{"compound": "diamond cubic Si", "space_group": "Fd-3m", "system": "C on Si's site next to In on Si's site, charge -1, atom: Si with 3 Si at 2.33 to 2.35 Å and 1 In at 2.56 Å, 2.6 Å from the defect", "method": "PBEsol ΔSCF on r2SCAN geometries", "remark": "such values missed their lab check; one k-point can split like atoms by about 0.3 eV; the frozen core may make Si's shifts 10 to 20% too large", "Si 2p core-level shift relative to the perfect crystal [eV]": -0.71}
{"compound": "SiO₂-covered Si(111)", "system": "Si atom (bonded to 4 O at 1.59 to 1.64 Å; 5.4 Å into the amorphous SiO2 from the interface) in a stack", "method": "r2SCAN ΔSCF on HSE06 geometries", "remark": "atoms' shifts narrowly missed their lab check; one small model of the interface; the frozen core made Si's shifts 12% too large in test molecules; includes this model's interface dipole", "ΔBE(Si 2p) vs. the mean in the Si interior [eV]": 4.18}
{"compound": "SiO₂/4H-SiC(11-20)", "system": "Si atom (bonded to 4 C at 1.83 to 1.89 Å; 2.7 Å from the defect's centre; 5.0 Å into the 4H-SiC from the interface) at interstitial C (charge +2; 7.3 Å into the 4H-SiC from the interface) in a stack", "method": "HSE06 ΔSCF", "remark": "atoms' shifts narrowly missed their lab check; one small model of the interface; the frozen core made Si's shifts 12% too large in test molecules", "Si 2p core-level shift (CLS) referenced to the same atom in the defect-free cell [eV]": 1.30}
{"compound": "Si(001)-supported HfO₂/SiO₂ containing La dopants", "system": "Si atom (bonded to 1 H at 1.48 Å and 3 Si at 2.33 to 2.41 Å; 0.6 Å into the Si from the Si/SiO2 interface at the channel's upper face) in a stack", "method": "HSE06 ΔSCF", "remark": "atoms' shifts narrowly missed their lab check; one small model of the interface; the frozen core made Si's shifts 12% too large in test molecules", "ΔBE(Si 2p) vs. the mean in the Si interior [eV]": 0.01}
{"compound": "4H-SiC", "system": "vacancy-F pair (v_C–F_C), 4H polytype, charge +1, on the C site with 4 Si at 1.89 Å and the C site with 4 Si at 1.88 to 1.90 Å, atom: Si with 1 F at 1.64 Å, 2 C at 1.83 Å and 1 Si at 2.43 Å, 1.6 Å from the defect", "method": "r2SCAN ΔSCF", "remark": "such values missed their lab check; the frozen core may make Si's shifts 10 to 20% too large", "Si 2p BE shift referenced to the same crystallographic site in the pristine host [eV]": 0.59, "Si 2p XPS chemical shift vs. the mean of all silicon sites in the defect-free crystal [eV]": 0.60, "initial-state contribution to the Si 2p core-level shift relative to the same site in the perfect crystal [eV]": 0.71, "screening contribution to the Si 2p binding-energy shift with respect to the corresponding site in the pristine crystal [eV]": -0.12}
{"compound": "alpha-quartz SiO₂", "system": "H-Hf pair (Hᵢ–Hf_Si), charge +1, atom: Si with 4 O at 1.58 to 1.71 Å, 2.3 Å from the defect", "method": "HSE06 ΔSCF on r2SCAN geometries", "remark": "such values missed their lab check; the frozen core may make Si's shifts 10 to 20% too large", "Si 2p core-level shift relative to the perfect crystal [eV]": 1.50}